First-principles data

Compound  Symmetry  Case  Functional  Remark  Result
clean RuAl(110)  -  ordered monolayer of the sulfonic acid C12H26O3S (R-SO3H → RSO3* + ½ H2, R = dodecyl), 3.99 molecules per square nanometre, with 1 in the computational cell  r²SCAN+rVV10 on rev-vdW-DF2 geometries  this kind of calculation missed its lab check; r2SCAN+rVV10's magnetism here may be an artefact; such changes were mostly too negative  change in work function after coating (Δφ) -2.52 eV
C  Fd-3m  V on C's site at the coherent twin boundary on (111), charge +1  HSE06 on r²SCAN geometries  not checked against measurements; the charge may not stay on the guest; a lower structure may be missing  segregation energy at the site closest to the fault plane (negative = bound) 0.172 eV; ΔE_seg (most favorable site near the fault, negative = segregation favored) -0.426 eV
amorphous 4:1:1 indium-gallium-zinc oxide  -  O atom (bonded to 2 In and 1 Zn; to 2 In, 1 Ga and 1 Zn without the defect; 3.16 Å from the defect) at interstitial H (charge +1; as a hydroxyl; nearest metals Ga at 2.7 Å, Ga at 2.7 Å, In at 2.8 Å, In at 2.8 Å and In at 3.0 Å)  DFT (r2SCAN)  such values missed their lab check; a learned potential made the glass  ¹⁷O quadrupolar coupling constant C_Q 4.39 MHz; EFG asymmetry parameter η 0.47
pristine InP(110) surface  -  etch step (*Cl)(*PCl)InCl2 → the surface without it + InCl3(g) (InCl3 leaving; once the site has reacted with 3 Cl2), 1.47 nm² surface cell  ωB97M-V//r²SCAN+rVV10  not checked against measurements  ΔE_rxn including desorption of the products 1.65 eV; energy change on desorption of the gaseous product 1.65 eV
(Ca, Si) co-doped layered hexagonal Al0.75Sc0.25N with 2.08% Ca and 2.08% Si on the cation sites, layers held flat  -  fully relaxed, single Al34Sc12SiCaN48 SQS  r²SCAN+rVV10  not checked against measurements  a 3.407 Å; cell length c 4.254 Å
reaction cyclo[CH(Si)CHCHCHCH]* → (Cp)* + Si* on Co/Si-terminated CoSi2(110)  -  -  harmonic transition-state theory on RPBE//rev-vdW-DF2  -  log10 k_fwd (s⁻¹) at 200 °C 3.4; log10 k_fwd (s⁻¹) at 300 °C 5.0; log10 k_fwd (s⁻¹) at 400 °C 6.2; log10 of the backward rate constant in site⁻¹ s⁻¹ at 300 °C and unit coverages 9.9
α-cristobalite SiO2(101) with 4.9 OCH3 per nm²  -  etch step (*O)3Si(OCH3) + HCl(g) → (*O)2SiCl(OCH3) + *OH (HCl breaking the Si-O back bond), 1.63 nm² cell  HSE06-D3(BJ)//r²SCAN+rVV10 with a ωB97M-V cluster correction  not checked against measurements  E_ads of the reactant (negative if bound) -0.33 eV; energy change on forming the product from the separated reactants 1.15 eV
gas-phase ion-pair formation e⁻ + BBr3(PMe3) → BBr3⁻ + PMe3⁺ + e⁻  -  -  CCSD(T)//ωB97X-D3(BJ)  not checked against measurements  0 K thermochemical threshold energy 8.49 eV